Calculated properties

According to PBEsol+SOC, rhombohedral magnesium molybdenum indium oxide Mg2MoInO6 (R3) has a theoretical E_gap of 0.00 eV.
According to HSE06, MoPt2-type Pt2V has a theoretical E_gap of 0.00 eV.
At the PBEsol level, hexagonal Ni-Sn compound Ni7Sn (P-6m2) (-3.6% isotropic strain within the (0001) plane) shows a theoretical E_gap of 0.00 eV.
At the OFR2 level, hexagonal Mo2PtSe2Te4 (P-6m2) shows a theoretical E_gap of 0.00 eV.
At the r²SCAN level, monoclinic Mo-Ru compound MoRu6 (C2/m) shows a theoretical E_gap of 0.00 eV.
At the HSE06 level, triclinic KRbH2S2O6 (P1) shows a theoretical E_gap of 6.43 eV.
According to SOGGA, orthorhombic titanium molybdenum arsenide TiMoAs2 (Pmc2_1) has a theoretical E_gap of 0.00 eV.
According to r2SCAN+SOC, trigonal SiSn (P3m1) has a theoretical E_gap of 0.53 eV.
According to HSE06, cubic Mg-Zn-Pt compound MgZnPt6 (Fm-3m) (-0.8% isotropic strain within the (111) plane) has a theoretical E_gap of 0.00 eV.
According to HSEsol, tetragonal Sr-Ag-Sn compound SrAg2Sn2 (P4/nmm) has a theoretical E_gap of 0.00 eV.
According to r²SCAN, orthorhombic Pb-Pd-Bi compound PbPd6Bi (Cmmm) (Cmmm configuration) has a theoretical E_gap of 0.00 eV.
According to PBEsol, cubic lutetium copper oxide LuCu6O8 (Fm-3m) has a theoretical E_gap of 0.00 eV.
According to PBEsol, Ba2YLuAu2Te6 (C2/m) has a theoretical E_gap of 0.46 eV.
At the HSE06+D3(BJ) level, triclinic Ti4S6TeSe (P1) shows a theoretical E_gap of 0.77 eV.
At the r²SCAN level, tetragonal iron platinum boride Fe2PtB2 (P4/mbm) shows a theoretical E_gap of 0.00 eV.
At the PBEsol level, tetragonal Ba-Mg-La-Fe compound BaMg2LaFe (P4/mmm) (+2% isotropic strain within the (001) plane) shows a theoretical E_gap of 0.00 eV.